Calculated properties

Crystal & Symmetry & System & Theory & Remark & Result & lab value \\
\hline
Hf$_{4}$NO & P$\bar{1}$ & neutral V$_{\mathrm{N}}$, 36 atoms/cell & PBEsol & - & DOS within ~0.4 eV of E$_{F}$ 0.491 states/eV per atom & - \\
Au$_{2}$CuSn & R3m & Zn$_{\mathrm{Au}}$ (11-fold site), 12.5% Zn doping & r2SCAN & - & DOS within ~0.4 eV of E$_{F}$ 0.329 states/eV per atom & - \\
In3As2Sb & P-3m1 & neutral In vacancy (next to 6 As), 24-atom cell & HSE06 & - & DOS within ~0.4 eV of E$_{F}$ 0.408 states/eV per atom & - \\
TaPt$_{3}$Se$_{6}$Te$_{2}$ & P3m1 & neutral V$_{\mathrm{Se}}$ (site 1 of 6), 36 atoms/cell & mBEEF & - & DOS within ~0.4 eV of E$_{F}$ 0.290 states/eV per atom & - \\
NbAuAl & I4mm & - & HSE06 & - & DOS within ~0.4 eV of E$_{F}$ 0.396 states/eV per atom & - \\
Fe3O4 & Fd-3m & - & TASK & - & DOS within ~0.4 eV of E$_{F}$ 0.486 states/eV per atom; DOS spin polarization near E$_{F}$ -99.98 %; max. atomic spin moment m$_{s}$ 4.122 μB & ordered moment 4 μB (powder, for Fe, 298 K, A (tetrahedral) site, room temperature uncertain) \\
MoIrSi & Pnma & Ga$_{\mathrm{Si}}$, 1 of 8 replaced & PBEsol & - & DOS within ~0.4 eV of E$_{F}$ 0.730 states/eV per atom & - \\
Pt2Ag & P21/m & - & HSE06 & - & DOS within ~0.4 eV of E$_{F}$ 0.661 states/eV per atom & - \\
Ti4MoWCr6 & I4/mmm & - & rev-vdW-DF2 & - & DOS within ~0.4 eV of E$_{F}$ 1.352 states/eV per atom & - \\
Zr$_{3}$GaN$_{2}$ & P6$_{3}$/mmc & Pb$_{\mathrm{Ga}}$, 1 of 6 replaced & r2SCAN & - & DOS within ~0.4 eV of E$_{F}$ 0.394 states/eV per atom & - \\
Mg$_{3}$TiCo$_{3}$Rh & I2$_{1}$2$_{1}$2$_{1}$ & - & PBEsol & - & DOS within ~0.4 eV of E$_{F}$ 0.989 states/eV per atom; mixing enthalpy with respect to P4/mmm Mg$_{3}$TiRh$_{4}$ and P4/mmm Mg$_{3}$TiCo$_{4}$ 5.638 meV atom⁻¹ & - \\
La$_{2}$Zn$_{4}$GaAl$_{3}$ & P$\bar{4}$m2 & neutral Ga$_{\mathrm{Zn}}$ (site 3 of 3), 30 atoms/cell & r2SCAN & - & DOS within ~0.4 eV of E$_{F}$ 0.272 states/eV per atom & - \\
HfTaW$_{2}$Si$_{2}$ & Fmm2 & - & PBEsol & - & DOS within ~0.4 eV of E$_{F}$ 0.664 states/eV per atom; G$_{VRH}$ 118.3 GPa; isotropic Young's modulus in the Voigt–Reuss–Hill (VRH) scheme 303.5 GPa; Hill-averaged Poisson ratio 0.282 & - \\
Mn$_{4}$ZnN$_{3}$ & P6$_{3}$/mmc & O$_{\mathrm{N}}$ (site 1 of 2), 5.56% O doping & PBEsol & - & DOS within ~0.4 eV of E$_{F}$ 0.607 states/eV per atom; DOS spin polarization near E$_{F}$ -18.51 %; cell spin magnetic moment 51.57 μB; max. atomic spin moment m$_{s}$ 2.331 μB & - \\
FePd$_{2}$O$_{6}$ & - & two-dimensional crystal & LDA & - & DOS within ~0.4 eV of E$_{F}$ 0.420 states/eV per atom; DOS spin polarization near E$_{F}$ -96.11 %; max. atomic spin moment m$_{s}$ 1.734 μB & - \\
rocksalt CdSe & - & Ge$_{\mathrm{Se}}$, 1 of 16 replaced & r2SCAN & doubtful: the average over energy may be far from the value at the Fermi level itself, and can even change the other way & DOS within ~0.4 eV of E$_{F}$ 0.271 states/eV per atom & - \\
In$_{6}$Al$_{5}$GeP$_{10}$Sb$_{2}$ & Cm & closely spaced impurity pair & LDA & - & DOS within ~0.4 eV of E$_{F}$ 0.131 states/eV per atom & - \\
La$_{3}$Ni$_{8}$Au & Cm & neutral V$_{\mathrm{La}}$ (next to 4 La and 12 Ni), 36 atoms/cell & r2SCAN & - & DOS within ~0.4 eV of E$_{F}$ 0.787 states/eV per atom & - \\
Ca$_{2}$Ag$_{4}$ZnAl$_{3}$ & P$\bar{4}$m2 & Au$_{\mathrm{Ag}}$ (site 3 of 3), 1 of 16 replaced & HSE12s & - & DOS within ~0.4 eV of E$_{F}$ 0.442 states/eV per atom & - \\
Pt3Pd13 & Amm2 & neutral Pd vacancy (site 6 of 7), 32-atom cell & HSE06 & - & DOS within ~0.4 eV of E$_{F}$ 1.137 states/eV per atom & - \\
D022 VAl$_{3}$ & - & Sr$_{\mathrm{V}}$, 1 of 9 replaced & PBEsol & - & DOS within ~0.4 eV of E$_{F}$ 0.359 states/eV per atom & - \\
LaScPd$_{6}$ & P4/mmm & neutral Sc$_{\mathrm{La}}$, 32 atoms/cell & r2SCAN+SOC & - & DOS within ~0.4 eV of E$_{F}$ 0.472 states/eV per atom & - \\
Ti$_{5}$Pt & P2/m & - & r2SCAN & - & DOS within ~0.4 eV of E$_{F}$ 1.225 states/eV per atom; G$_{VRH}$ 44.37 GPa; isotropic Young's modulus in the Voigt–Reuss–Hill (VRH) scheme 120.4 GPa; Hill-averaged Poisson ratio 0.356; polycrystalline longitudinal elastic wave velocity v$_{l}$ 5.209 km/s; transverse elastic wave velocity in the polycrystal 2.460 km/s & - \\
Y$_{9}$Al$_{3}$N$_{2}$ & P$\bar{3}$m1 & neutral Al$_{\mathrm{Y}}$ (13-fold site), 28 atoms/cell & vdW-DF3-opt1 & - & DOS within ~0.4 eV of E$_{F}$ 0.660 states/eV per atom & - \\